First-principles data

formula & space group & method & incompressibility [GPa] \\
\hline
CaHfIr$_{2}$ & P4/mmm, #123 & r2SCAN & 136 \\